First-principles data

harmonic transition-state theory on optB88-vdW//rev-vdW-DF2 run on reaction Ru(cymene)(tmm)* + O* → Ru(CH2C(CH)CH2)(cymene)* + OH* on Ru(0001), cymene: p-cymene, tmm: trimethylenemethane (remark: the same calculation in rev-vdW-DF2 missed its lab check on barriers) finished: log10 of the forward rate constant in s⁻¹ (200 °C, per site at unit coverages) = 0.9, log10 of the forward rate constant in s⁻¹ (300 °C, per site at unit coverages) = 3.1, log10 of the forward rate constant in s⁻¹ (400 °C, per site at unit coverages) = 4.6, log10 of the backward rate constant in s⁻¹ (300 °C, per site at unit coverages) = -16.2
harmonic transition-state theory on r²SCAN+rVV10//rev-vdW-DF2 run on reaction BF* + H* → HF* + B* on Mo(111) (remark: the same calculation in rev-vdW-DF2 missed its lab check on barriers; only an estimate, as no saddle converged) finished: log10 of the forward rate constant in s⁻¹ (200 °C, per site at unit coverages) = -5.6, log10 of the forward rate constant in s⁻¹ (300 °C, per site at unit coverages) = -2.4, log10 of the forward rate constant in s⁻¹ (400 °C, per site at unit coverages) = -0.2, log10 of the backward rate constant in s⁻¹ (300 °C, per site at unit coverages) = 10.0